{"formula": "C atom occupying a grain-boundary interstice in hcp Ru, asymmetric 70° boundary, (10 -6 -4 1)/(8 -6 -2 -9)", "case": "rank 9 among 94 sites, lowest MLIP energy first, solute density 0.99 nm⁻²", "xc": "RPBE", "remark": "not checked against measurements", "solute energy relative to that at its most favourable site in bulk Ru (negative values indicate a segregation tendency) [eV]": -1.13}